crystal	system	method	remark	classical turning point at 300 eV [Å]
isolated neutral Hg–Tl diatomic system	lowest electronic state found, head-on collision, by centre-of-mass energy	scalar-relativistic CCSD(T)	not checked against measurements	1.072